Computed values

## CsLaCdS3 (space group Cmcm)
SOGGA results
onset of the high-absorption region (α ≥ 10/μm): 3.228 eV
589 nm reflectivity: 19.48 %
n at 589 nm: 2.580
extinction coefficient k at 589 nm: 0.000
n at 193 nm: 2.107
extinction coefficient k at 193 nm: 1.667

## Ni4In3Sn3 (space group P2/m), 1:1 superlattice
WC results
electronic density of states near the Fermi level (within about 0.4 eV): 0.416 states/eV per atom

## LaCePt8 (space group P4/mmm), 1 + 1 superlattice
DFT-PBEsol results
K_0: 180 GPa

## Sn3Pb3Se2Te4 (space group Pm)
hybrid DFT (HSE06) results
average distance from Se to its 6 nearest neighbors: 3.105 Å

## Ta4CoNi (space group Cmmm), 2:2 superlattice
DFT-PBEsol results
computed band gap: 0.00 eV

## AuZn2 (space group Fm-3m)
DFT (r2SCAN) results
volume: 18.2 Å³/atom

## SiS2, two-dimensional (2D) nanosheet
HSE06+D3 results
electron affinity: 4.71 eV

## NbVSe4 (space group R3m), 1:1 superlattice
r²SCAN+D3(BJ) results
volume: 21.0 Å³/atom

## CaMgGeSiN4 (space group I-4), 1 + 1 superlattice
revTPSS results
m_e*: 0.28 mₑ

## Sr4AgAuO4F2 (space group C2/m)
HLE17 results
remark: doubtful
harmonic mean of the directional hole effective masses: 6.613 mₑ

## Rb2AgCuTe2 (space group P-6m2)
TPSSh results
computed band gap: 1.11 eV

## CoRuNiAl (space group P4/nmm), 1:1 superlattice
DFT (LDA) results
net magnetic moment μ: 0.38 Bohr magnetons per atom